Calculated properties

* SiH3CH3* → SiH2CH3* + H* on Ni/Si-terminated NiSi(111) with 1.3 iPr-amd per nm², 1.54 nm² cell, iPr-amd: N,N'-diisopropylacetamidinate: optB88-vdW//rev-vdW-DF2 (remark: the same calculation in rev-vdW-DF2 missed its lab check on clean surfaces' barriers; only an estimate, as no saddle converged) Ea,rev (from separately adsorbed products) 1.29 eV, saddle-point energy with respect to the gaseous reactant -0.17 eV
* NH3* dissociation to NH2* + H* on (CH3)3CN/Mo(321) with 3.0 (CH3)3CN species/nm², 1.67 nm² surface supercell: RPBE//rev-vdW-DF2 (remark: the layer has a lower arrangement that the search missed; counts from the reactant's rearranged layer; the top may be too high, as its layer is in a higher form than the reactant's; the search may have missed a lower arrangement of the layer) Ea,rev (from separately adsorbed products) 2.56 eV
* elementary step HI* → H* + I* on O/Ru(0001) (O precoverage 11.8 nm⁻²), 1.02 nm² surface supercell: RPBE//rev-vdW-DF2 (remark: the saddle is mainly another motion than the bond's breaking) Ea,rev (from separately adsorbed products) 0.84 eV
* SiH2Cl2* → SiH2Cl* + Cl* step on Si-terminated CoSi2(111) at a CO precoverage of 3.6 nm⁻², 1.12 nm² surface supercell: RPBE//rev-vdW-DF2 Ea,rev (from separately adsorbed products) 1.16 eV, saddle-point energy with respect to the gaseous reactant 1.34 eV, transition-state destabilization relative to the clean surface, both energies referenced to the gas (positive = less stable) 0.15 eV
* transfer of one hydrogen atom from Si3H8* to the surface, leaving SiH3SiH2SiH2*, on CoSi(100) (Co/Si-terminated, 3.4 preadsorbed CH2CHCH2/nm²), 1.17 nm² surface supercell: RPBE//rev-vdW-DF2 (remark: the layer rearranges into a higher form than its reference, and a lower one may exist; the top lies below the separated reactants or products) Ea,rev (from separately adsorbed products) -0.04 eV, saddle-point energy with respect to the gaseous reactant 0.42 eV
* the reaction SiH3Cl* → SiH2Cl* + H* on Si-terminated NbSi2(10-12) precovered with 5.2 I per nm², 1.53 nm² cell: RPBE//rev-vdW-DF2 (remark: the saddle has no imaginary mode on a rigid slab; the layer rearranges into a higher form than its reference, and a lower one may exist; getting through the layer probably has a higher barrier) Ea,rev (from separately adsorbed products) 0.66 eV, saddle-point energy with respect to the gaseous reactant 0.54 eV
* the reaction HCOOH* → HCO* + OH* on Rh(211) precovered with 2.8 CH2CHCH2 per nm², 1.07 nm² cell: r2SCAN+rVV10//rev-vdW-DF2 (remark: the same calculation in rev-vdW-DF2 missed its lab check on clean surfaces' barriers; an adsorbed state may be short-lived; the layer rearranges into a higher form than its reference, and a lower one may exist; the slab's lower magnetic state isn't used) Ea,rev (from separately adsorbed products) 1.07 eV
* Si3H8* splitting into SiH3SiH2* and SiH3* on the (111) facet of C54-TiSi2, Si-terminated, with 1.7 C6H6 per nm² preadsorbed, 1.82 nm² surface supercell: RPBE//rev-vdW-DF2 Ea,rev (from separately adsorbed products) 1.20 eV, saddle-point energy with respect to the gaseous reactant 1.35 eV
* SiH2Cl2* → SiHCl2* + H* on δ-Ni2Si(100) (axes b < a < c), Ni termination, 22.9 Ni per nm² precoverage, 1.05 nm² surface supercell: RPBE//rev-vdW-DF2 (remark: the saddle is mainly another motion than the bond's breaking) Ea,rev (from separately adsorbed products) 1.87 eV, saddle-point energy with respect to the gaseous reactant 0.07 eV
* reaction SiH3Cl* → SiH3* + Cl* on Si-terminated PtSi(011) (axes b < a < c) precovered with 6.3 Cl per nm², 1.58 nm² surface supercell: rev-vdW-DF2 (remark: this method missed its lab check on clean surfaces' barriers; the layer rearranges into a higher form than its reference, and a lower one may exist; the surface itself rearranges) Ea,rev (from separately adsorbed products) 1.32 eV
* dissociation of SiF4* into SiF3* and F* on the Si-terminated Mo3Si(110) surface precovered with 14.8 Si atoms/nm², 1.35 nm² surface supercell: r2SCAN+rVV10//rev-vdW-DF2 (remark: the same calculation in rev-vdW-DF2 missed its lab check on clean surfaces' barriers; the surface itself rearranges; the layer rearranges into a higher form than its reference, and a lower one may exist; an adsorbed state may be short-lived; the layer has a lower arrangement that the search missed) Ea,rev (from separately adsorbed products) 1.44 eV